Computed values

Formula; Case; Functional; Remark; Result
amorphous In-Ga-Zn-O (In:Ga:Zn = 5:1:3); "O atom (bonded to 1 In, 1 Ga and 1 Zn; 3.18 Å from the defect) at interstitial H (charge +1; as a hydroxyl; nearest metals Zn at 2.3 Å, In at 2.6 Å, In at 2.7 Å, In at 2.7 Å and Zn at 3.0 Å)"; r²SCAN; "such values missed their lab check; a learned potential made the glass"; "quadrupole coupling C_Q of ¹⁷O 5.62 MHz; field-gradient asymmetry η 0.27"
amorphous In-Ga-Zn-O (In:Ga:Zn = 3:1:2); "O atom (bonded to 2 In and 2 Zn; 3.36 Å from the defect) at interstitial H (charge -1; as H on metal; nearest metals Zn at 1.8 Å, In at 1.8 Å, Ga at 2.3 Å, Zn at 2.6 Å and In at 3.5 Å)"; HSE06 on r2SCAN geometries; "such values missed their lab check; a learned potential made the glass; usually not the lowest form at this charge"; quadrupole coupling C_Q of ¹⁷O -2.36 MHz
low-density amorphous InGaZnO4 (5.53 g/cm³); O atom (bonded to 1 Ga and 2 Zn at 1.77 to 1.94 Å), pristine structure from quench run 4; r2SCAN with semicore states; "such values missed their lab check; a learned potential made the glass; the sign means little, as η is near 1"; quadrupole coupling C_Q of ¹⁷O 5.36 MHz
amorphous In-Ga-Zn-O (In:Ga:Zn = 2:1:2); "O atom (bonded to 3 In and 1 Zn; 3.11 Å from the defect) at interstitial H (charge +1; as a hydroxyl; nearest metals In at 2.6 Å, Zn at 2.7 Å, In at 2.7 Å, In at 2.7 Å and In at 2.8 Å)"; LAK on r2SCAN geometries; "such values missed their lab check; a learned potential made the glass"; quadrupole coupling C_Q of ¹⁷O -0.87 MHz
amorphous Ga2O3; "O atom (bonded to 3 Ga; 3.24 Å from the defect) at an O vacancy holding one H (charge -1; as H on metal; the missing O was bonded to 3 Ga; nearest metals Ga at 1.7 Å, Ga at 1.9 Å, Ga at 2.2 Å, Ga at 2.7 Å and Ga at 3.2 Å)"; HSE06 on r2SCAN geometries; "such values missed their lab check; a learned potential made the glass; metals trap two of the electrons, and in HSE06 such forms are almost never as stable as charge +1"; quadrupole coupling C_Q of ¹⁷O 5.03 MHz
amorphous In-Ga-Zn-O (In:Ga:Zn = 5:1:6); O atom (bonded to 2 In and 2 Zn at 1.98 to 2.27 Å), pristine structure from quench run 3; r²SCAN; "such values missed their lab check; a learned potential made the glass; the sign means little, as η is near 1"; "quadrupole coupling C_Q of ¹⁷O 2.66 MHz; field-gradient asymmetry η 0.91"
amorphous indium-gallium oxide (1:2 In:Ga); O atom (bonded to 1 In and 2 Ga at 1.85 to 2.18 Å), pristine structure from quench run 1; HSE06 on r2SCAN geometries; "such values missed their lab check; a learned potential made the glass"; quadrupole coupling C_Q of ¹⁷O 5.19 MHz
amorphous In-Ga-Zn-O (In:Ga:Zn = 4:1:1); O atom (bonded to 1 In and 2 Ga at 1.84 to 2.22 Å), pristine structure from quench run 2; HSE06 on r2SCAN geometries; "such values missed their lab check; a learned potential made the glass"; quadrupole coupling C_Q of ¹⁷O 4.39 MHz
amorphous In-Ga-Zn-O (In:Ga:Zn = 2:2:1); O atom (bonded to 3 Ga at 1.81 to 1.90 Å), pristine structure from quench run 2; HSE06 on r2SCAN geometries; "such values missed their lab check; a learned potential made the glass"; quadrupole coupling C_Q of ¹⁷O 6.05 MHz
amorphous In-Ga-Zn-O (In:Ga:Zn = 4:2:3); "O atom (bonded to 1 In and 2 Zn; to 2 In and 2 Zn without the defect; 3.50 Å from the defect) at an O vacancy (charge 0; the missing O was bonded to 1 In, 1 Ga and 1 Zn; nearest metals In at 1.4 Å, Zn at 1.9 Å, Zn at 2.7 Å, Ga at 3.1 Å and In at 3.4 Å)"; LAK on r2SCAN geometries; "such values missed their lab check; a learned potential made the glass"; quadrupole coupling C_Q of ¹⁷O 2.65 MHz
amorphous indium-gallium oxide (3:1 In:Ga); O atom (bonded to 2 In and 1 Ga at 1.85 to 2.25 Å), pristine structure from quench run 3; LAK on r2SCAN geometries; "such values missed their lab check; a learned potential made the glass; the sign means little, as η is near 1"; quadrupole coupling C_Q of ¹⁷O -3.08 MHz
amorphous indium-gallium oxide (1:1 In:Ga); "O atom (bonded to 1 In and 3 Ga; 2.70 Å from the defect) at an O vacancy holding one H (charge +1; as H on metal; the missing O was bonded to 3 In and 1 Ga; nearest metals Ga at 1.9 Å, In at 2.2 Å, In at 2.5 Å, In at 2.8 Å and In at 3.2 Å)"; r²SCAN; "such values missed their lab check; a learned potential made the glass"; "quadrupole coupling C_Q of ¹⁷O 2.30 MHz; field-gradient asymmetry η 0.78"